Computed values

Formula & Symmetry & Theory & Elastic modulus C44 [GPa] & VRH Poisson's ratio & Vickers hardness (empirical model) [GPa] & Longitudinal acoustic velocity (polycrystalline average) [km s⁻¹] & v_t (polycrystal) [km s⁻¹] & Debye temperature derived from elastic moduli [K] \\
\hline
BSi2P & I-42d & PBEsol & 115.9 & 0.191 & 14.55 & 9.678 & 5.984 & 794.8 \\